First-principles data

formula & symmetry & case & theory & remark & result \\
\hline
monoclinic HfO2 & P2_1/c & Ru at the Hf position, charge -1, spin 1/2, about C1 symmetry, nucleus: O with 1 Ru at 1.99 Å and 2 Hf at 2.01 to 2.11 Å, 1.99 Å from the atom with the most spin & r²SCAN on HSE06 geometries & in a test radical the isotropic part was over 25% off the all-electron value & isotropic hyperfine parameter a for ¹⁷O -1.82 MHz; anisotropic part b of the ¹⁷O hyperfine interaction (A∥ = a_iso + 2b) -6.26 MHz \\
quartz (O2Si) & P3_221 & P at the Si position paired with B at the Si position, charge -1, spin 1/2, about C1 symmetry, nucleus: O with 1 P at 1.61 Å and 1 Si at 1.62 Å, 1.61 Å from the atom with the most spin, the lower in isotropic coupling's size of 2 such & HSE & this charge is never the stable one & isotropic hyperfine parameter a for ¹⁷O -19.9 MHz; anisotropic part b of the ¹⁷O hyperfine interaction (A∥ = a_iso + 2b) -3.31 MHz; CQ(¹⁷O) -7.82 MHz; asymmetry parameter η 0.33; Voronoi spin population of the atom 0.021 electrons; s-orbital spin population in the atom's PAW sphere 0.002 electrons \\